First-principles data

compound & space group & case & functional & result & measured \\
\hline
LiNbO3-type LiTaO3 & - & neutral V_Li, supercell size: 40 atoms & mBJ & total spin magnetic moment of the cell 1 Bohr magnetons; maximum local spin moment 0.206 Bohr magnetons & - \\
monoclinic Pt4NiPd3Si8 & Pm & - & AM05 & D(E) averaged from about 0.4 eV below to about 0.4 eV above E_F 0.262 states/eV per atom & - \\
zinc-blende GaAs & - & (1 1 0) surface plane, 8.0 Å slab & WC & electron affinity χ 3.86 eV & electron affinity 4.07 eV (single crystal, (110) face, photoelectric threshold minus gap) \\
Hf3N2O3 & Cmcm & - & GGA-PBEsol & calculated widest DOS gap near the Fermi level E_F 3.209 eV; calculated E_LUMO − E_HOMO 3.209 eV & - \\